compound, symmetry, system, theory, remark, result
Al1 B1 P1 Sb1, Fmm2, -, WC, doubtful: it includes the strain energy of another functional's geometry, energy relative to the P-4m2 order -17.49 meV/atom
Hf1 S1 Se5 Ti2, P3m1, -, rev-vdW-DF2, -, energy of formation -1.25 eV/atom
RbAu2PSe4, I222, +0.75% biaxial strain in the (001) plane, MVS, -, mean electron mass 0.82 m_e
Br1 La1 Nb2 Ni1 O7, P4/mmm, -, v2-sregTM, -, density of states within about 0.4 eV of the Fermi level 0.149 states/eV per atom
Co1 In1 Mn1, I4mm, -, WC, -, density of states within about 0.2 eV of the Fermi level 0.703 states/eV per atom; mean Fermi velocity 3.108 10⁵ m/s; spin polarisation near the Fermi level -36.30 %; largest spin moment on one atom 3.224 μB
Ti8 W1, I4/mmm, -, rev-vdW-DF2, -, density of states within about 0.2 eV of the Fermi level 1.927 states/eV per atom
Au2In2Sb, P3m1, at 1 GPa, PBEsol, -, calculated band gap 0.00 eV
Br4 Cd1 Na2, Cmmm, -0.75% uniaxial strain along [001], Hartree-Fock, -, median energy of the optical transitions 16.66 eV
Cs2 Si1 Zn1, Cmcm, -3% biaxial strain in the (001) plane, BEEF-vdW, doubtful: the result may have an error that comes from the set-up or the analysis, mean electron mass 0.31 m_e
Co2 Li1 Zr2, Immm, -3% uniaxial strain along [010], PBEsol, -, "energy relative to the unstrained cell 6.773 meV/atom; uniaxial stress, positive in tension -4.482 GPa"
Al1 Ni1 Pt1 Ti1, F-43m, -, HSE06, -, density of states within about 0.2 eV of the Fermi level 0.562 states/eV per atom; mean Fermi velocity 4.084 10⁵ m/s
Cr1 In1 Ni2, Pm-3m, -, PBEsol, -, net moment 0.63 μB/atom
ordered Sn₀.₂₅Ge₀.₇₅P, R-3m, -, LDA, doubtful: it includes the strain energy of another functional's geometry, energy relative to the C2/m order 5.058 meV/atom
NaCl-type cadmium telluride, -, +0.8% uniaxial strain along [001], CHGNet 0.3.0 (machine-learned potential), -, "energy relative to the unstrained cell 0.087 meV/atom; uniaxial stress, positive in tension 0.053 GPa"
dhcp Al, P63/mmc, +1.5% biaxial strain in the (0001) plane, PET-MAD-S 1.6 (machine-learned potential), -, lowest optical phonon at the zone centre (negative if imaginary) 89.65 cm⁻¹
Al2 As5 B2 In1, P1, Cm order with 37% unlike pairs, r2SCAN, -, calculated band gap 0.55 eV